With rVV10, we obtain for Pd2S3 (space group R-3m, rhombohedral) a V/N of 18 A^3/atom.

Calculations on Mn2Fe3Al4 (space group P-3m1, trigonal) (P = 12 GPa) with PBEsol yield a V/N of 11 A^3/atom.

Calculations on RuAl5 (space group P4/mmm, tetragonal) with OFR2 yield a V/N of 15 A^3/atom.

With r2SCAN, we obtain for ZrV2NiSi2 (space group R-3m, rhombohedral) a V/N of 17 A^3/atom.

With CHGNet 0.3.0 (machine-learned potential), we obtain for HfPdAg (space group I4mm, tetragonal) (-1% [110] uniaxial strain) a V/N of 18 A^3/atom.

Calculations on K2BaIrO4 (space group I-4m2, tetragonal) with HSE06 yield a V/N of 18 A^3/atom.

With PBEsol, we obtain for Si3Ge6C (space group R3m, rhombohedral) (-2% [0001] uniaxial strain) a V/N of 19 A^3/atom.

Calculations on Na2CoS2 (space group Ibam, orthorhombic) with HSE06 (remark: doubtful: it relaxed to a cell whose proportions differ from the given one's by over 8%) yield a V/N of 21 A^3/atom.